| Crystal | Space group | Functional | Result |
|---|---|---|---|
| BaMnSe$_3$ | P6$_3$/mmc | r2SCAN+rVV10 | Mn–Se nearest-neighbor distance 2.48 Å; Ba–Se nearest-neighbor distance 3.47 Å |
| V$_{12}$GaGe$_3$ | Pmmm | r2SCAN | first-neighbor distance r(V–V) 2.36 Å; V–Ge nearest-neighbor distance 2.64 Å; V–Ga nearest-neighbor distance 2.65 Å |
| Mg$_3$Rh$_8$B$_6$ | Fmmm | r2SCAN | Rh–B nearest-neighbor distance 2.07 Å; Mg–B nearest-neighbor distance 2.86 Å; first-neighbor distance r(Mg–Mg) 2.96 Å |
| C$_{19}$H$_{15}$ClN$_4$O | Cc | r2SCAN+rVV10 | H–N nearest-neighbor distance 1.01 Å; C–H nearest-neighbor distance 1.08 Å; C–O nearest-neighbor distance 1.25 Å; C–N nearest-neighbor distance 1.30 Å; first-neighbor distance r(C–C) 1.37 Å; C–Cl nearest-neighbor distance 1.74 Å |
| Ca2Au9Sn | R-3m | r2SCAN | first-neighbor distance r(Au–Au) 2.76 Å; Ca–Au nearest-neighbor distance 3.13 Å; Au–Sn nearest-neighbor distance 3.24 Å |
| Ag$_2$CuP$_2$O$_7$ | C2/c | r2SCAN | P–O nearest-neighbor distance 1.50 Å; Cu–O nearest-neighbor distance 1.92 Å; Ag–O nearest-neighbor distance 2.30 Å |
| LaCoNiAs2 | I-4m2 | r2SCAN | Co–As nearest-neighbor distance 2.35 Å; Ni–As nearest-neighbor distance 2.35 Å; La–As nearest-neighbor distance 3.21 Å |
| YAgS2 | Pnma | r2SCAN | Ag–S nearest-neighbor distance 2.49 Å; Y–S nearest-neighbor distance 2.71 Å |
| Rb(H2)(SeH) | Pmc21 | r2SCAN+rVV10 | first-neighbor distance r(H–H) 0.75 Å; H–Se nearest-neighbor distance 1.48 Å; Rb–H nearest-neighbor distance 3.10 Å |
| Ba$_2$InGaO$_5$ | Imma | r2SCAN | Ga–O nearest-neighbor distance 1.82 Å; In–O nearest-neighbor distance 2.14 Å; Ba–O nearest-neighbor distance 2.63 Å |
| Np$_2$Pt$_2$In | P4/mbm | r2SCAN | Np–Pt nearest-neighbor distance 2.89 Å; Pt–In nearest-neighbor distance 3.03 Å |
| K$_8$In$_{11}$ | R-3c | r2SCAN | first-neighbor distance r(In–In) 2.96 Å; K–In nearest-neighbor distance 3.61 Å |
| NiPtTe$_2$ | R3m | r2SCAN+rVV10 | Ni–Te nearest-neighbor distance 2.48 Å; Ni–Pt nearest-neighbor distance 2.59 Å; Pt–Te nearest-neighbor distance 2.61 Å |
| PbZnBP$_2$O$_9$ | P-1 | r2SCAN | B–O nearest-neighbor distance 1.45 Å; P–O nearest-neighbor distance 1.52 Å; Zn–O nearest-neighbor distance 2.00 Å; Pb–O nearest-neighbor distance 2.52 Å |
| AgCu$_2$HS$_2$O$_{10}$ | C2/m | r2SCAN | H–O nearest-neighbor distance 1.20 Å; S–O nearest-neighbor distance 1.44 Å; Cu–O nearest-neighbor distance 1.82 Å; Ag–O nearest-neighbor distance 2.58 Å |
| LiRh(SO$_4$)$_2$ | C2/m | r2SCAN | S–O nearest-neighbor distance 1.43 Å; Li–O nearest-neighbor distance 1.97 Å; Rh–O nearest-neighbor distance 2.02 Å |
| SrZrBi | P4/nmm | r2SCAN+rVV10 | Zr–Bi nearest-neighbor distance 3.14 Å; Sr–Bi nearest-neighbor distance 3.32 Å |
| C$_6$H$_6$N$_4$O$_3$Pb | P2$_1$/c | r2SCAN+rVV10 | Pb–O nearest-neighbor distance 2.55 Å |
| V$_5$S$_8$ (pentavanadium octasulfide) | P-1 | r2SCAN | V–S nearest-neighbor distance 2.24 Å |
| VPdB | Cmcm | r2SCAN | first-neighbor distance r(B–B) 1.73 Å; V–B nearest-neighbor distance 2.23 Å; Pd–B nearest-neighbor distance 2.30 Å |
| Pd2Cu2Zn3 | C2/m | r2SCAN | Cu–Zn nearest-neighbor distance 2.52 Å; Pd–Zn nearest-neighbor distance 2.57 Å |
| GdBrF2 | R-3m | r2SCAN+rVV10 | Gd–F nearest-neighbor distance 2.29 Å; Gd–Br nearest-neighbor distance 3.03 Å |
| C$_{30}$H$_{12}$F$_6$N$_2$O$_2$S$_4$ | P-1 | r2SCAN+rVV10 | C–H nearest-neighbor distance 1.08 Å; C–O nearest-neighbor distance 1.23 Å; C–N nearest-neighbor distance 1.32 Å; C–F nearest-neighbor distance 1.35 Å; first-neighbor distance r(C–C) 1.38 Å; C–S nearest-neighbor distance 1.71 Å |
| BaAcAgS$_3$ | Cmcm | r2SCAN+rVV10 | Ag–S nearest-neighbor distance 2.54 Å; Ac–S nearest-neighbor distance 2.98 Å; Ba–S nearest-neighbor distance 3.15 Å |
| NiSO4 | P21/m | r2SCAN+U+rVV10 | S–O nearest-neighbor distance 1.47 Å; Ni–O nearest-neighbor distance 2.09 Å |
| Zr3B4 | Immm | r2SCAN | first-neighbor distance r(B–B) 1.86 Å; Zr–B nearest-neighbor distance 2.52 Å |
| Pd2Pt5Zn2 | C2/m | r2SCAN | Pd–Zn nearest-neighbor distance 2.66 Å; Pt–Zn nearest-neighbor distance 2.67 Å; first-neighbor distance r(Pt–Pt) 2.72 Å |
| MgSi2 | R-3m | r2SCAN | first-neighbor distance r(Si–Si) 2.38 Å; Mg–Si nearest-neighbor distance 2.86 Å |
| C$_{15}$H$_{13}$Cl$_3$N$_4$O$_3$S | P-1 | r2SCAN+rVV10 | H–N nearest-neighbor distance 1.01 Å; C–H nearest-neighbor distance 1.08 Å; C–O nearest-neighbor distance 1.23 Å; C–N nearest-neighbor distance 1.32 Å; first-neighbor distance r(C–C) 1.38 Å; C–S nearest-neighbor distance 1.65 Å |
| RbBePO$_4$ (rubidium beryllium phosphate) | Pna2$_1$ | r2SCAN | P–O nearest-neighbor distance 1.52 Å; Be–O nearest-neighbor distance 1.61 Å; Rb–O nearest-neighbor distance 2.87 Å |
| C$_6$H$_{18}$I$_6$N$_2$Pb | P2$_1$/c | r2SCAN+rVV10 | N–H nearest-neighbor distance 1.03 Å; H–C nearest-neighbor distance 1.09 Å; C–I nearest-neighbor distance 2.17 Å; H–I nearest-neighbor distance 2.55 Å; Pb–I nearest-neighbor distance 3.20 Å |
| Ba$_4$Ca$_5$ | I4/mmm | r2SCAN | first-neighbor distance r(Ca–Ca) 3.98 Å; Ba–Ca nearest-neighbor distance 4.13 Å |